Calculated properties

Calculations on tetragonal zinc gallium tin phosphide (ZnGa2SnP4) (I-42m) with DFT-HSE06 yield a calculated band gap of 2.10 eV. Calculations on orthorhombic BaScHfAsSe3 (Pnma) with DFT-HSE06 yield a calculated band gap of 0.81 eV. With DFT-HSE06, we obtain for monoclinic Mg2GaAlAs2Te2 (Pm) a calculated band gap of 1.70 eV. With DFT-HSE06, we obtain for CsBa6TiRu4O18 (P-3m1) a calculated band gap of 0.00 eV. With r²SCAN+rVV10, we obtain for Na8As2S (C2/m) a calculated band gap of 0.71 eV. With HSE06+D3, we obtain for orthorhombic Ga3As2P (Cmc21) a calculated band gap of 1.75 eV. Calculations on cubic strontium gallium oxide (Sr4Ga6O13) (I-43m) with DFT-HSE06 yield a calculated band gap of 4.31 eV. With HSEsol, we obtain for tetragonal barium strontium copper oxide (BaSrCu4O4) (I-4m2) a calculated band gap of 2.84 eV. With DFT-HSE06, we obtain for cubic silver zinc fluoride (Ag2ZnF4) (Fd-3m) a calculated band gap of 2.94 eV. With HSE06+D3, we obtain for trigonal GaSn3I5Cl4 (P-3) a calculated band gap of 2.67 eV. Calculations on CaIn2TeSe6 (C2/m) with r²SCAN+rVV10 yield a calculated band gap of 1.28 eV. With DFT-r2SCAN, we obtain for ScTi4N6 (Cmcm) a calculated band gap of 0.00 eV. Calculations on orthorhombic LiMgCd3InO6 (Fdd2) with DFT-HSE06 yield a calculated band gap of 2.14 eV. Calculations on rhombohedral Hf6C5Bi2 (R-3m) (no spin) with DFT-r2SCAN yield a calculated band gap of 0.00 eV. Calculations on trigonal nickel pyrovanadate (Ni2V2O7) (P-3) with DFT-HSE06 yield a calculated band gap of 2.45 eV. With r²SCANh, we obtain for hexagonal calcium arsenide (CaAs) (P-62m) a calculated band gap of 0.54 eV.